DFT results

With r2SCAN+rVV10, we obtain for a polar Pca2_1 Hf$_{0.5}$Zr$_{0.5}$O$_2$(001) slab between the (110) faces of two molybdenum electrodes shorted together (8 cation planes thick, ordered alloy, bcc Mo strained to fit the film, abrupt single-domain model, polarization counted from cubic fluorite, with 1/2 O removed for each outermost cation at its top interface, polarized away from the top interface, at the interface that the polarization points away from) (remark: not checked against measurements) an areal density of contacts from the film's Zr to the electrode's Mo of 12.6 per nm², a shortest length of contacts from the film's Zr to the electrode's Mo of 2.94 Å and a mean length of contacts from the film's Zr to the electrode's Mo of 3.26 Å.